Calculated properties

harmonic transition-state theory on RPBE//rev-vdW-DF2 predicts that the reaction Rh(hfac)(CO)2* → Rh(CO)2* + hfac* on Rh(111) precovered with 7.6 O per nm² (1.57 nm² cell, hfac: hexafluoroacetylacetonate) (remark: the layer rearranges into a higher form than its reference, and a lower one may exist; the layer has a lower arrangement that the search missed; the barrier may be too high, as the path starts above the reactants' lowest state; the search may have missed a lower arrangement of the layer; may be too fast, as any rise to the separated fragments isn't counted; the reactant is unbound in this method, so this means little) has a log10 k_fwd (s⁻¹) at 200 °C of -18.7, a log10 k_fwd (s⁻¹) at 300 °C of -13.1 and a log10 k_fwd (s⁻¹) at 400 °C of -9.2.
DFT-HSE06 predicts that the vacancy-sulfur pair (V(Al)–S(N)) in w-AlN (charge -1, spin 1/2, about C1 symmetry, nucleus: Al with 4 N at 1.87 to 1.89 Å, 1.87 Å from the atom with the most spin) has an aluminum-27 nuclear quadrupole coupling eQV_zz/h of 3.13 MHz, an EFG asymmetry (Vxx − Vyy)/Vzz of 0.82, a Voronoi spin population of the atom of -0.001 electrons, a PAW-sphere s spin population of the atom of -0.003 electrons, a site-projected net spin of p character (PAW sphere) of -0.005 electrons and a d-projected spin magnetization within the atom's PAW sphere of 0.004 electrons.
RPBE on r2SCAN geometries predicts that vacancy-mediated migration of zirconium in V2N in No. 162 (V-site substitutional–vacancy pair, vacancy also on the V site) (remark: not checked against measurements) has an Eb(solute–vacancy), with Eb > 0 for attraction of 0.27 eV.
rev-vdW-DF2 gives Al(hfac)I adsorbed on Al/Cu-terminated η2-CuAl(001) (axes b < c < a) (hfac: hexafluoroacetylacetonate) a longest O-C bond length in the adsorbate of 1.46 Å, a maximum C-C bond length within the adsorbate of 1.52 Å and a longest C-F bond length in the adsorbate of 1.39 Å.
DFT-r2SCAN gives the silicon-oxygen pair (Si(In)–O(P)) in zinc-blende InP in No. 216 (charge +2, atom: O with 1 Si at 1.63 Å and 1 In at 2.26 Å, part of the defect) a ground-state partial charge on oxygen from Bader analysis of -1.47 e.
r2SCAN+rVV10//rev-vdW-DF2 gives an adlayer of iPr-amd on Al-terminated Ni2Al3(10-11) (1.93 nm² cell, iPr-amd: N,N'-diisopropylacetamidinate) (remark: not checked against measurements) an adlayer energy of formation normalized per adsorbate, 0.5 adsorbates per nm², reference gases CH4, NH3 and H2 of 5.02 eV, an adlayer energy of formation normalized per adsorbate, 1.0 adsorbates per nm², reference gases CH4, NH3 and H2 of 5.05 eV, an adlayer energy of formation normalized per adsorbate, 1.6 adsorbates per nm², reference gases CH4, NH3 and H2 of 5.20 eV and an adlayer energy of formation normalized per adsorbate, 2.1 adsorbates per nm², reference gases CH4, NH3 and H2 of 5.32 eV.
rev-vdW-DF2 gives the Ta(CH3)3Cl2* → Ta(CH2)(CH3)2Cl2* + H* step on TaSi2(10-12) with Si termination and 13.8 H per nm² preadsorbed (A = 1.53 nm²) (remark: this method missed its lab check on clean surfaces' barriers; the surface itself rearranges) an activation energy from the adsorbed reactant of 1.86 eV and an apparent activation energy relative to the gas-phase reactant of 1.28 eV.
DFT-r2SCAN predicts that C transport along the Σ9 (221) symmetric [1-10]-tilt grain boundary in face-centered cubic Ag (remark: this method missed its lab check) has a [1-10] diffusion activation energy, migration plus any defect formation of 0.24 eV, a [11-4] diffusion activation energy, migration plus any defect formation of 0.79 eV, a minimum activation energy over directions, referenced to bulk diffusion of -0.61 eV and a minimum Qgb plus segregation energy, relative to lattice diffusion of -0.92 eV.
DFT-HSE06 gives the sulfur-sulfur pair (S(O)–S(O)) in β-Ga2O3 (charge +1, spin 1/2, on the O site with 3 Ga at a mean 1.91 Å and the O site with 3 Ga at a mean 1.91 Å, about Ci symmetry, nucleus: Ga with 5 O at 1.93 to 2.09 Å and 1 S at 2.36 Å, 2.36 Å from the atom with the most spin, mean of 2 alike) (remark: this charge is never the stable one; the isotropic part lacks core polarization) a gallium-69 contact hyperfine constant of 199 MHz and a dipolar hyperfine coupling T(⁶⁹Ga) (A∥ = A_iso + 2T) of 15.8 MHz.
r2SCAN+rVV10 gives monoclinic (P21/c) ZrO2 with Sc on 3.12% of the cation sites and H on 1.56% of the anion sites (stress-free, one quasi-random Zr31ScO63H cell) a mean Z* of Sc of 3.93 e, a mean Z* of Zr of 5.28 e, a mean Z* of O of -2.65 e and a mean Z* of H of -0.91 e.
DFT-HSE06 gives the sulfur-aluminum pair (S(O)–Al(Hf)) in monoclinic HfO2 in No. 14 (charge 0, spin 1/2, on the O site with 3 Hf at a mean 2.08 Å, about C1 symmetry, nucleus: Hf with 7 O at 2.08 to 2.24 Å and 1 S at 3.02 Å, 3.02 Å from the atom with the most spin) (remark: this charge is never the stable one; the isotropic part lacks core polarization) a ¹⁷⁷Hf A-tensor eigenvalue of smallest magnitude of -11.2 MHz, a ¹⁷⁷Hf HFC principal value Aii (second largest in magnitude) of -12.2 MHz and a ¹⁷⁷Hf A-tensor eigenvalue of largest magnitude of -12.5 MHz.
DFT-HSE06 predicts that an O vacancy decorated with NH near the interface of amorphous HfO2 on amorphous SiO2 (1.2 Å into the a-HfO2 from interface 1) (remark: one site in one model; a nearby site is lower; a lower state of another sort isn't counted; a lower structure may be missing; not checked against measurements) has a NH binding energy referenced to the isolated radical (Fermi level at the center of the amorphous HfO2 bandgap, positive if favorable) of 4.77 eV.
HSE06 at r2SCAN's lattice gives N on O's site next to N on O's site in MgO in Fm-3m (charge +4, C2v symmetry) a d(N–N) at the defect of 1.111 Å.
ωB97M-V/C-PCM//B3LYP-D4 with no outer waters predicts that the displacement of 2 H2O from aqueous [Mo(H2O)6]³⁺ by one C3H2O4²⁻ ion to form [Mo(C3H2O4)(H2O)4]⁺ (ligand, in any protonation state: malonate) (remark: the same calculation in ωB97M-V/SMD missed its lab check) has a log₁₀ K_bind (25 °C) of 36.6.
ωB97M-V//ωB97X-D3(BJ) predicts that the gas-phase ligand exchange Mo((CH3)3CN)2Cl2 + BH3 → MoH((CH3)3CN)2Cl + BH2Cl (remark: not checked against measurements) has a heat of reaction ΔH at 298 K of 19.3 kJ mol⁻¹, a free enthalpy of reaction ΔrG at 100 °C and 1 bar of 10.5 kJ mol⁻¹, a free enthalpy of reaction ΔrG at 200 °C and 1 bar of 8.0 kJ mol⁻¹, a free enthalpy of reaction ΔrG at 300 °C and 1 bar of 5.5 kJ mol⁻¹ and a free enthalpy of reaction ΔrG at 400 °C and 1 bar of 3.0 kJ mol⁻¹.
DFT-PBEsol gives tetragonal (P42/nmc) Hf0.5Zr0.5O2 doped with Mg on 3.12% of the cation sites, with compensating vacancies on 1.56% and uncompensated vacancies on 1.56% of the O sites (zero pressure, one Zr16Hf15MgO62 SQS) (remark: the same calculation in r2SCAN+rVV10 missed its lab check) an energy relative to the polar o-phase (Pca2_1) of 31.3 meV per formula unit.
RPBE on rescaled rev-vdW-DF2 geometries gives one fluorine atom incorporated on the aluminum sublattice in the outermost plane of the aluminum-terminated (100) face of NiAl (remark: the same calculation in rev-vdW-DF2 missed its lab check on pure metals; metastable, as the impurity lies over 1 eV lower away from the site) a solute segregation energy (zero at the corresponding site 5.7 Å deep, negative where this site is more stable) of -1.87 eV.
PBEsol on rescaled r2SCAN geometries predicts that an unsupported Ø 0.95 nm nanowire with [110] axial orientation, made of Al2Sc in No. 227 (21 atoms per unit cell, composition Al14Sc7, T = 300 K, transport along the wire axis) (remark: not checked against measurements; the density wasn't fully converged) has a ballistic conductance of 3.25 G₀, a conductance per unit cross-section in the ballistic limit of 0.359 ×10¹⁵ S/m², a ratio of ballistic conductance per cross-sectional area to that of the bulk of 0.659, a bulk-normalized conductivity (CRTA, same τ as bulk) of 0.251 and a percentage of ballistic conductance carried by majority-spin electrons of 52 %.
HISS gives silicon dangling bond backed by one germanium, one oxygen and one silicon atom near the interface of HfO2/SiO2 on Si0.5Ge0.5(001) strained to the silicon lattice (0.4 Å into the Si0.5Ge0.5 from interface 4, the lower (001) face of Si0.5Ge0.5 against SiO2, total charge 0, reaction: among the atoms of Si• + HF, a step that breaks Hf-F and forms Si-F) (remark: one path at one site in one model; a more direct path may be much lower; not checked against measurements) an apparent activation energy relative to the separated neutral dangling bond and gas-phase HF of -0.19 eV.
r2SCAN+rVV10 gives N/RuAl(110) with 8.0 N atoms nm⁻² adsorbed on the originally clean surface (cell area 1.00 nm²) (remark: a rebuilt layer, which a real surface needn't reach; from a provisional projection; r2SCAN+rVV10's magnetism here may be an artefact) a mean ICOHP of the intact Al–Ru back bonds after modification, for surface Al bonded to 2 added N of -1.58 eV.
r2SCAN ΔSCF on r2SCAN+rVV10 geometries gives a C atom (in C8H13Pt; bonded to 3 C) of reacted Pt(MeCp)Me3 (split into C8H13Pt (on Ge and Si) and CH3 (on Si)) on bare Si0.5Ge0.5(100) in the p(2×2) buckled-dimer reconstruction (areal coverage of 0.82 per square nanometer) (remark: its lab check passed, but had no case like this; one random arrangement of the alloy; other products may be lower; less sure, as electrons probably drifted into a level that the hole pulls down) a C 1s binding energy (referenced to the vacuum level of the adsorbate-free surface, calibrated to one measured line) of 289.62 eV.
DFT-r2SCAN gives vacancy-mediated migration of magnesium in Mo3Al in No. 223 (Mo-site species + V_Mo pair, chemical-potential range cut off by elemental precipitation or spontaneous vacancies, stability against other compounds not imposed) (remark: this method missed its lab check; an upper bound; diffusion in real samples may be far faster) an activation energy for diffusion including vacancy formation in the molybdenum-rich limit of 6.15 eV and an activation energy for diffusion including vacancy formation in the aluminum-rich limit of 5.81 eV.
DD-PBE0 on HSE06 geometries gives a substitutional nickel dopant (Ni(C)) in cubic diamond (C) (charge 0, spin 1, about C3v symmetry, nucleus: C with 4 C at 1.52 to 1.55 Å, 2.47 Å from the atom with the most spin, mean of 3 alike) an isotropic ¹³C hyperfine coupling constant of -5.95 MHz, an axial component b of the carbon-13 hyperfine tensor (A∥ = a + 2b) of 0.62 MHz and a Voronoi spin population of the atom of -0.003 electrons.
r2SCAN+rVV10 gives a surface Zn atom (bonded to 3 S, and to N of the adsorbate; 2.0 Å below the adsorbate-free surface's top heavy atom) beside reacted aniline (bonded to the surface, from which H2S came loose) on cubic (zinc-blende) ZnS(110) with a 1:1 H2S:top-layer Zn ratio, one third of the H2S split to SH + H (areal coverage of 0.82 per square nanometer) (remark: the surface is metastable, as it has a lower form; other products may be lower) a Zn-S bond length (min) of 2.26 Å, a longest Zn–S bond length of 2.41 Å and a zinc–nitrogen bond distance to the adsorbate of 2.08 Å.
DFT-HSE06 gives Os on Zn's site in wurtzite ZnO in P63mc (in its lowest form at each charge) (remark: the spin is unsure; not checked against measurements) a relaxation volume ΔV_rel of the +1 charge state, Fermi energy at the valence band edge of 9.0 Å3, a relaxation volume at charge +1, Fermi level at the bottom of the conduction band of 11.6 Å3, a ∂E^f/∂ε_biax, (001) plane, tensile ε > 0, q = +1, EF = VBM of -179 meV/%, a minimum ∂E_form/∂ε over orientations, uniaxial tension along [100] with lateral relaxation, charge state +1, Fermi level at Ev of -93 meV/% and a formation energy change per unit tensile strain under [100] uniaxial stress, highest value over orientations, q = +1, EF at the valence band maximum of -29 meV/%.
harmonic transition-state theory on RPBE//rev-vdW-DF2 predicts that HCOOH* → CHOH* + O* on Ru(10-15) at a DMBD precoverage of 1.2 nm⁻² (1.69 nm² cell, dmbd: 2,3-dimethylbutadiene) has a log₁₀(k_−1/s⁻¹), reverse step, per site with θ = 1 for each reacting adsorbate, T = 300 °C of -0.3.
BEEF-vdW on rev-vdW-DF2 geometries predicts that an ordered monolayer of the aminosilane C6H17NSi (O-H* + R-SiMe2(NMe2) → O-SiMe2R* + HNMe2, R = ethyl) on 4H-SiC (0001) bearing a single OH on each uppermost Si atom (2.44 molecules/nm², 1 per cell) (remark: not checked against measurements; on the hexagonally stacked one of this polytype's two terraces) has a reaction energy per molecule relative to the uncoated surface and gas-phase molecules (negative = favorable) of 0.05 eV.
DFT-HSE06 gives bismuth on the yttrium site (Bi(Y)) in bixbyite Y2O3 (on Y bonded to 6 O at 2.28 Å on average, magnetization 1 μB per cell at charge +1 and 0 μB per cell at charge 0) (remark: one charge is never the lowest (negative U)) a (+/0) donor level above the valence band of 1.65 eV and a (+/0) donor level below the conduction band of 4.01 eV.
r2SCAN+rVV10 with HSE06 band edges predicts that interstitial manganese (Mn(i)) in rhombohedral Bi2Te3 (under the most favourable growth conditions for the dopant, Δμ_Mn = -0.81 eV relative to the elemental phase) (remark: a lower state may be missing; not checked against measurements) has an energy of formation for net charge +2 with the electron chemical potential at the VBM of -0.40 eV and a formation energy with the Fermi level at midgap of 0.44 eV.
r2SCAN with half a core hole gives an O atom (neighbours Zn at 1.93 Å (which has 4 O), Zn at 2.12 Å (4 O), In at 2.12 Å (5 O), In at 2.24 Å (6 O)) in amorphous indium zinc oxide with an atomic In:Zn ratio of 2:1 (undefected host, quenched structure no. 6, broadening width 1 eV, energies corrected to reproduce the experimental peak in ZnO) (remark: not checked against measurements; a learned potential made the glass) an oxygen K-edge photoabsorption cross section at peak 1 of 3 of 1.31 Mb, an oxygen K-edge photoabsorption cross section at peak 2 of 3 of 0.99 Mb and an oxygen K-edge X-ray absorption cross section at peak 3 of 3 of 0.74 Mb.
DFT-r2SCAN gives the carbon-aluminum pair (C(N)–Al(B)) in h-BN (at the experimental lattice parameters, charge state +1) a net atomic charge from Bader analysis for one B atom 3.1 Å from the center of the defect of 2.21 e, an average Bader charge of 2 N atoms 3.4 Å from the defect center of -2.15 e, an average Bader charge of 2 B atoms 3.4 Å from the defect center of 2.21 e and an average Bader charge of 2 N atoms 3.6 Å from the defect center of -2.21 e.
HSE06 on r2SCAN geometries predicts that an O atom (bonded to 1 In and 2 Ga at 1.88 to 2.11 Å) in amorphous indium gallium oxide with an atomic In:Ga ratio of 2:1 (defect-free, melt-quenched sample 3) (remark: such values missed their lab check; a learned potential made the glass) has a C_Q(¹⁷O) of 4.69 MHz.